DFT results

[r2SCAN+rVV10] RbLaS2 (R-3m): electron effective mass = 0.67 mₑ